DFT results

SrMgPH (space group P-6m2)
functional: PET-OMat-S (machine-learned potential)
G_VRH: 30.81 GPa
isotropic Young's modulus in the Voigt–Reuss–Hill (VRH) scheme: 76.52 GPa
max. Γ phonon freq. (computed cell): 841.9 cm⁻¹
Poisson's ratio (Voigt–Reuss–Hill average): 0.242
longitudinal wave speed cL in a polycrystal: 5.318 km s⁻¹
shear sound speed (polycrystalline): 3.103 km s⁻¹

TiIr2Cu (space group P4/mmm)
functional: PET-OMat-S (machine-learned potential)
G_VRH: 101.7 GPa
isotropic Young's modulus in the Voigt–Reuss–Hill (VRH) scheme: 265.8 GPa
C11: 330.5 GPa
C12: 149.8 GPa
C13: 202.2 GPa
C33: 293.1 GPa

TiRu3Al2 (space group Cmmm)
functional: PET-MAD-S 1.6 (machine-learned potential)
G_VRH: 97.61 GPa
isotropic Young's modulus in the Voigt–Reuss–Hill (VRH) scheme: 250.6 GPa
Poisson's ratio (Voigt–Reuss–Hill average): 0.284
longitudinal wave speed cL in a polycrystal: 6.278 km s⁻¹
shear sound speed (polycrystalline): 3.449 km s⁻¹
θD from elastic constants: 478.8 K

Ti2CoRhCu2 (space group Amm2), 1/1 superlattice
functional: SevenNet-0 (machine-learned potential)
remark: doubtful: it relaxed to a cell whose proportions differ from the given one's by over 8%
G_VRH: 37.58 GPa
isotropic Young's modulus in the Voigt–Reuss–Hill (VRH) scheme: 104.7 GPa
max. Γ phonon freq. (computed cell): 246.7 cm⁻¹
Poisson's ratio (Voigt–Reuss–Hill average): 0.393
longitudinal wave speed cL in a polycrystal: 5.191 km s⁻¹
shear sound speed (polycrystalline): 2.179 km s⁻¹

Mg2CrMoN4 (space group P-6m2), 1/1 superlattice
functional: PET-OMat-S (machine-learned potential)
G_VRH: 176.9 GPa
isotropic Young's modulus in the Voigt–Reuss–Hill (VRH) scheme: 422.5 GPa
max. Γ phonon freq. (computed cell): 755.3 cm⁻¹
Poisson's ratio (Voigt–Reuss–Hill average): 0.194
longitudinal wave speed cL in a polycrystal: 9.082 km s⁻¹
shear sound speed (polycrystalline): 5.595 km s⁻¹

ordered CdSe0.5S0.5 (space group P3m1), 3/3 superlattice
functional: r2SCAN
G_VRH: 15.72 GPa
isotropic Young's modulus in the Voigt–Reuss–Hill (VRH) scheme: 43.14 GPa
Poisson's ratio (Voigt–Reuss–Hill average): 0.372
longitudinal wave speed cL in a polycrystal: 3.874 km s⁻¹
shear sound speed (polycrystalline): 1.750 km s⁻¹
θD from elastic constants: 195.5 K

SrPt2Ge (space group R-3m)
functional: PET-OMat-S (machine-learned potential)
G_VRH: 27.85 GPa
isotropic Young's modulus in the Voigt–Reuss–Hill (VRH) scheme: 74.53 GPa
C11: 152.9 GPa
C12: 87.55 GPa
C13: 34.26 GPa
C33: 104.5 GPa

Pb2SeS (space group P4/mmm), 1 + 1 superlattice
functional: GAM
G_VRH: 25.74 GPa
isotropic Young's modulus in the Voigt–Reuss–Hill (VRH) scheme: 64.15 GPa
Poisson's ratio (Voigt–Reuss–Hill average): 0.246
longitudinal wave speed cL in a polycrystal: 3.276 km s⁻¹
shear sound speed (polycrystalline): 1.901 km s⁻¹
θD from elastic constants: 200.7 K

Nb2Al3Pt3 (space group Pmmm), 1/1 superlattice
functional: PET-MAD-S 1.6 (machine-learned potential)
G_VRH: 53.56 GPa
isotropic Young's modulus in the Voigt–Reuss–Hill (VRH) scheme: 146.7 GPa
Poisson's ratio (Voigt–Reuss–Hill average): 0.370
longitudinal wave speed cL in a polycrystal: 4.771 km s⁻¹
shear sound speed (polycrystalline): 2.169 km s⁻¹
θD from elastic constants: 291.7 K

FePd2Ag (space group P4/mmm)
functional: MACE-MPA-0 (machine-learned potential)
G_VRH: 43.75 GPa
isotropic Young's modulus in the Voigt–Reuss–Hill (VRH) scheme: 118.0 GPa
C11: 213.6 GPa
C12: 64.57 GPa
C13: 117.4 GPa
C33: 147.3 GPa

ZrNi2SiGe (space group I4mm), 1 + 1 superlattice
functional: SevenNet-l3i5 (machine-learned potential)
G_VRH: 44.39 GPa
isotropic Young's modulus in the Voigt–Reuss–Hill (VRH) scheme: 121.7 GPa
max. Γ phonon freq. (computed cell): 404.6 cm⁻¹
Poisson's ratio (Voigt–Reuss–Hill average): 0.370
longitudinal wave speed cL in a polycrystal: 5.500 km s⁻¹
shear sound speed (polycrystalline): 2.497 km s⁻¹

CdHgAs4 (space group F222)
functional: PET-OMAD-S (machine-learned potential)
G_VRH: 17.08 GPa
isotropic Young's modulus in the Voigt–Reuss–Hill (VRH) scheme: 44.80 GPa
Poisson's ratio (Voigt–Reuss–Hill average): 0.311
longitudinal wave speed cL in a polycrystal: 3.037 km s⁻¹
shear sound speed (polycrystalline): 1.589 km s⁻¹
θD from elastic constants: 180.8 K

Y2Co3RuSi4 (space group P-4m2)
functional: PET-OMat-S (machine-learned potential)
G_VRH: 85.47 GPa
isotropic Young's modulus in the Voigt–Reuss–Hill (VRH) scheme: 213.8 GPa
C11: 244.4 GPa
C12: 89.25 GPa
C13: 97.79 GPa
C33: 229.7 GPa

ordered Zn0.5Cd0.5Se (space group R3m), 2/2 superlattice
functional: PBEsol
G_VRH: 19.57 GPa
isotropic Young's modulus in the Voigt–Reuss–Hill (VRH) scheme: 52.68 GPa
Poisson's ratio (Voigt–Reuss–Hill average): 0.346
longitudinal wave speed cL in a polycrystal: 3.878 km s⁻¹
shear sound speed (polycrystalline): 1.883 km s⁻¹
θD from elastic constants: 214.7 K

Ba2LiCuAs2 (space group Amm2), 2/2 superlattice
functional: PET-MAD-S 1.6 (machine-learned potential)
G_VRH: 17.76 GPa
isotropic Young's modulus in the Voigt–Reuss–Hill (VRH) scheme: 45.54 GPa
Poisson's ratio (Voigt–Reuss–Hill average): 0.282
longitudinal wave speed cL in a polycrystal: 3.592 km s⁻¹
shear sound speed (polycrystalline): 1.979 km s⁻¹
θD from elastic constants: 210.8 K

LaAlTeSe (space group Pm), 3 + 3 superlattice
functional: PBEsol
G_VRH: 35.57 GPa
isotropic Young's modulus in the Voigt–Reuss–Hill (VRH) scheme: 88.72 GPa
Poisson's ratio (Voigt–Reuss–Hill average): 0.247
longitudinal wave speed cL in a polycrystal: 4.235 km s⁻¹
shear sound speed (polycrystalline): 2.455 km s⁻¹
θD from elastic constants: 273.1 K

In2Ga2AsPSb2 (space group P2), 1 + 1 superlattice
functional: PBEsol
G_VRH: 27.90 GPa
isotropic Young's modulus in the Voigt–Reuss–Hill (VRH) scheme: 71.62 GPa
max. Γ phonon freq. (computed cell): 292.3 cm⁻¹
Poisson's ratio (Voigt–Reuss–Hill average): 0.283
empirical-model Hv: 4.213 GPa
longitudinal wave speed cL in a polycrystal: 4.135 km s⁻¹

AgGaSeS (space group P-4m2), 2 + 2 superlattice
functional: PBEsol
G_VRH: 19.95 GPa
isotropic Young's modulus in the Voigt–Reuss–Hill (VRH) scheme: 54.34 GPa
C11: 97.90 GPa
C12: 36.62 GPa
C13: 58.01 GPa
C33: 93.49 GPa

AlAg (space group P-6m2), 3 + 3 superlattice
functional: PET-MAD-S 1.6 (machine-learned potential)
G_VRH: 20.53 GPa
isotropic Young's modulus in the Voigt–Reuss–Hill (VRH) scheme: 57.24 GPa
Poisson's ratio (Voigt–Reuss–Hill average): 0.394
longitudinal wave speed cL in a polycrystal: 4.177 km s⁻¹
shear sound speed (polycrystalline): 1.749 km s⁻¹
θD from elastic constants: 230.5 K

Cd3Hg3S4Se2 (space group P1), 1 + 1 superlattice
functional: PET-MAD-S 1.6 (machine-learned potential)
G_VRH: 13.47 GPa
isotropic Young's modulus in the Voigt–Reuss–Hill (VRH) scheme: 37.29 GPa
max. Γ phonon freq. (computed cell): 276.9 cm⁻¹
Poisson's ratio (Voigt–Reuss–Hill average): 0.384
longitudinal wave speed cL in a polycrystal: 3.365 km s⁻¹
shear sound speed (polycrystalline): 1.462 km s⁻¹

CaCe3Se2S2 (space group Pmm2), 2/2 superlattice
functional: PET-OMat-S (machine-learned potential)
G_VRH: 36.92 GPa
isotropic Young's modulus in the Voigt–Reuss–Hill (VRH) scheme: 91.58 GPa
Poisson's ratio (Voigt–Reuss–Hill average): 0.240
longitudinal wave speed cL in a polycrystal: 4.353 km s⁻¹
shear sound speed (polycrystalline): 2.545 km s⁻¹
θD from elastic constants: 287.9 K

SrCaPd4Al2 (space group Pmm2), 1/1 superlattice
functional: MACE-MPA-0 (machine-learned potential)
G_VRH: 20.83 GPa
isotropic Young's modulus in the Voigt–Reuss–Hill (VRH) scheme: 54.44 GPa
max. Γ phonon freq. (computed cell): 289.5 cm⁻¹
Poisson's ratio (Voigt–Reuss–Hill average): 0.307
longitudinal wave speed cL in a polycrystal: 3.590 km s⁻¹
shear sound speed (polycrystalline): 1.894 km s⁻¹

ordered LuSb0.5As0.5 (space group R-3m)
functional: PET-MAD-S 1.6 (machine-learned potential)
G_VRH: 54.10 GPa
isotropic Young's modulus in the Voigt–Reuss–Hill (VRH) scheme: 130.7 GPa
C11: 144.4 GPa
C12: 35.12 GPa
C13: 46.04 GPa
C33: 127.5 GPa

SrNiCu2 (space group R3m)
functional: PET-OMat-S (machine-learned potential)
G_VRH: 26.36 GPa
isotropic Young's modulus in the Voigt–Reuss–Hill (VRH) scheme: 68.95 GPa
C11: 140.6 GPa
C12: 57.38 GPa
C13: 21.22 GPa
C33: 85.98 GPa